{"formula": "clean Cu(100)", "case": "ordered monolayer of the thiol C2H6S (R-SH → RS* + ½ H2, R = ethyl)", "xc": "r²SCAN+rVV10 on rev-vdW-DF2 geometries", "remark": "not checked against measurements; without the metal adatoms that real thiolates bind; a small difference, which magnifies errors", "differential reaction energy per molecule from 3.94 to 4.51 molecules/nm² (negative = favorable) [eV]": -1.3, "differential reaction energy per molecule from 4.51 to 5.26 molecules/nm² (negative = favorable) [eV]": -1.9}
{"formula": "amorphous Al2O3 surface bearing 7.2 OH groups per nm²", "case": "inhibitor layer of (3-aminopropyl)triethoxysilane (bound by APTES + OH* → SiC9H22NO3* + H2O), cell footprint 1.11 nm²", "xc": "optB88-vdW//r²SCAN+rVV10", "remark": "r2SCAN+rVV10 missed its lab check on layers' densities and losses; another form of the layer is likelier; one patch of a glass that a learned potential made; some protons have moved; the slab has a lower form", "reaction energy per newly adsorbed molecule as the surface density rises from 0 to 0.9 molecules/nm² [eV]": -1.05, "reaction energy per newly adsorbed molecule as the surface density rises from 0.9 to 1.8 molecules/nm² [eV]": -0.72}
{"formula": "hydroxylated α-cristobalite SiO2(101) with 4.9 OH/nm² as single silanols", "case": "ordered monolayer of the silanetriol C4H12O3Si (O-H* + R-Si(OH)3 → O-Si(OH)2R* + H2O, R = butyl)", "xc": "optB88-vdW on rev-vdW-DF2 geometries", "remark": "not checked against measurements; the silanes aren't cross-linked; a small difference, which magnifies errors", "differential reaction energy per molecule from 2.45 to 4.90 molecules/nm² (negative = favorable) [eV]": -1.1}
{"formula": "amorphous HfO2 surface bearing 6.7 OH groups per nm²", "case": "inhibitor layer of 1,2-ethanedithiol (bound by ethanedithiol + OH* → C2H5S2* + H2O), cell footprint 1.19 nm²", "xc": "ωB97M-V//r²SCAN+rVV10", "remark": "r2SCAN+rVV10 missed its lab check on layers' densities and losses; one patch of a glass that a learned potential made", "reaction energy per newly adsorbed molecule as the surface density rises from 0 to 0.8 molecules/nm² [eV]": -0.26, "reaction energy per newly adsorbed molecule as the surface density rises from 0.8 to 1.7 molecules/nm² [eV]": -0.19, "reaction energy per newly adsorbed molecule as the surface density rises from 1.7 to 2.5 molecules/nm² [eV]": -0.45}
{"formula": "clean W(110)", "case": "inhibitor layer of 2,2,6,6-tetramethyl-3,5-heptanedione (enol) (bound by Hthd → C11H19O2* + ½ H2), cell footprint 1.48 nm²", "xc": "RPBE//r²SCAN+rVV10", "remark": "r2SCAN+rVV10 missed its lab check on layers' densities and losses; this form may be reached only by further steps", "reaction energy per newly adsorbed molecule as the surface density rises from 0 to 0.7 molecules/nm² [eV]": -0.48, "reaction energy per newly adsorbed molecule as the surface density rises from 0.7 to 1.3 molecules/nm² [eV]": -0.21, "reaction energy per newly adsorbed molecule as the surface density rises from 1.3 to 2 molecules/nm² [eV]": 3.49}
{"formula": "bare Mo(110)", "case": "inhibitor layer of FC6H4NH2 (bound by FC6H4NH2 → C6H5NF* + ½ H2), 1.54 nm² cell", "xc": "rev-vdW-DF2//r²SCAN+rVV10", "remark": "r2SCAN+rVV10 missed its lab check on layers' densities and losses", "reaction energy per newly adsorbed molecule as the surface density rises from 0 to 0.7 molecules/nm² [eV]": -2.87, "reaction energy per newly adsorbed molecule as the surface density rises from 0.7 to 1.3 molecules/nm² [eV]": -2.69, "reaction energy per newly adsorbed molecule as the surface density rises from 1.3 to 2 molecules/nm² [eV]": -2.69}
{"formula": "clean Ru(0001)", "case": "inhibitor layer of acetylacetone (enol) (bound by Hacac → C5H7O2* + ½ H2), cell footprint 1.57 nm²", "xc": "optB88-vdW//r²SCAN+rVV10", "remark": "r2SCAN+rVV10 missed its lab check on layers' densities and losses", "reaction energy per newly adsorbed molecule as the surface density rises from 0 to 0.6 molecules/nm² [eV]": -1.80, "reaction energy per newly adsorbed molecule as the surface density rises from 0.6 to 1.3 molecules/nm² [eV]": -1.80, "reaction energy per newly adsorbed molecule as the surface density rises from 1.3 to 1.9 molecules/nm² [eV]": -1.63, "reaction energy per newly adsorbed molecule as the surface density rises from 1.9 to 2.5 molecules/nm² [eV]": -0.73, "reaction energy per newly adsorbed molecule as the surface density rises from 2.5 to 3.2 molecules/nm² [eV]": -0.05}